DFT results

According to r²SCAN, WNbB [Cmcm, #63] has a λ of 0.278 and a conduction-electron mean free path at 300 K of 13.64 nm. At the r²SCAN level, Al6ZnCa2 [C2/m, #12] shows a λ of 0.385 and a conduction-electron mean free path at 300 K of 9.900 nm. According to r²SCAN, B2 ZnSc has a λ of 0.318 and a conduction-electron mean free path at 300 K of 5.536 nm. According to r²SCAN, NiRuMo2 [Pmmm, #47] has a λ of 0.681 and a conduction-electron mean free path at 300 K of 5.159 nm. At the r²SCAN level, BaTi2N3 [Immm] shows a λ of 0.517 and a conduction-electron mean free path at 300 K of 4.534 nm. At the GGA-PBEsol level, Zr4CN3 [Cmmm, #65] shows a λ of 0.532 and a conduction-electron mean free path at 300 K of 7.483 nm. At the r²SCAN level, BaAgAl2Si [Imm2] (on the lattice of BaMgAl2Si) shows a λ of 0.404 and a conduction-electron mean free path at 300 K of 7.533 nm. At the r²SCAN level, VMo [Cmm2] shows a λ of 0.472 and a conduction-electron mean free path at 300 K of 7.695 nm. At the r²SCAN level, NbO [Pm-3m, #221] (at 2.5 GPa) shows a λ of 0.511 and a conduction-electron mean free path at 300 K of 8.426 nm. At the GGA-PBEsol level, Y3Ga [Pm-3m] shows a λ of 0.862 and a conduction-electron mean free path at 300 K of 1.919 nm. According to r²SCAN, RhNiMo2 [Cmmm, #65] has a λ of 0.541 and a conduction-electron mean free path at 300 K of 5.732 nm. At the GGA-PBEsol level, Zn4TiSc3 [P4/mmm, #123] (remark: doubtful) shows a λ of 0.288. At the r²SCAN level, AlMo2Ti [Ama2, #40] shows a λ of 0.861 and a conduction-electron mean free path at 300 K of 1.815 nm. At the r²SCAN level, Al3ZnTi2 [Cmmm, #65] shows a λ of 0.223 and a conduction-electron mean free path at 300 K of 10.40 nm. At the r²SCAN level, Al3Sr2 [Fdd2, #43] (on the lattice of Ca2Al3) shows a λ of 0.668 and a conduction-electron mean free path at 300 K of 2.710 nm. At the r²SCAN level, HfCo2Si2 [I4/mmm, #139] (-3% biaxial strain in the (100) plane) shows a λ of 0.221 and a conduction-electron mean free path at 300 K of 11.50 nm. At the r²SCAN level, NiRhCa [Imma, #74] shows a λ of 0.248 and a conduction-electron mean free path at 300 K of 7.950 nm. According to GGA-PBEsol, MoW3 [Pm-3n, #223] has a λ of 0.278 and a conduction-electron mean free path at 300 K of 10.16 nm. At the r²SCAN level, MoP2 [Cmc21, #36] (+4.5% shear strain between [001] and [010]) (remark: doubtful) shows a λ of 0.179 and a conduction-electron mean free path at 300 K of 15.87 nm. At the GGA-PBEsol level, Te [Pm-3m] (at 3 GPa) (remark: doubtful) shows a λ of 0.781 and a conduction-electron mean free path at 300 K of 7.261 nm. At the r²SCAN level, PtRh2Al4 [Cmmm] shows a λ of 0.338 and a conduction-electron mean free path at 300 K of 16.37 nm. At the r²SCAN level, LuIr2 [Fd-3m] shows a λ of 0.424 and a conduction-electron mean free path at 300 K of 3.293 nm. At the GGA-PBEsol level, WTa [Cmmm, #65] shows a λ of 0.392 and a conduction-electron mean free path at 300 K of 11.38 nm. According to r²SCAN, Nb3Te [Pm-3n] has a λ of 0.643 and a conduction-electron mean free path at 300 K of 4.014 nm. At the GGA-PBEsol level, Ti3ZrC4 [Cmmm, #65] shows a λ of 0.212 and a conduction-electron mean free path at 300 K of 18.21 nm. At the r²SCAN level, CdMgLi2 [Fm-3m, #225] (on the lattice of Li2MgIn) shows a λ of 0.412 and a conduction-electron mean free path at 300 K of 12.62 nm. According to r²SCAN, TiZrSi [Ima2, #46] has a λ of 0.241 and a conduction-electron mean free path at 300 K of 8.252 nm. At the r²SCAN level, Nb2TaCN2 [Amm2, #38] shows a λ of 0.342 and a conduction-electron mean free path at 300 K of 5.617 nm. At the r²SCAN level, ZrHfB4 [Pmmm, #47] (1 + 1 superlattice) shows a λ of 0.130 and a conduction-electron mean free path at 300 K of 45.88 nm. According to GGA-PBEsol, Hf4C3N [Pm-3m, #221] has a λ of 0.326 and a conduction-electron mean free path at 300 K of 12.54 nm. According to r²SCAN, PtPdCa2 [Fm-3m, #225] has a λ of 0.099 and a conduction-electron mean free path at 300 K of 32.55 nm. At the r²SCAN level, Al5CuPt2 [Pm, #6] shows a λ of 0.510 and a conduction-electron mean free path at 300 K of 7.660 nm.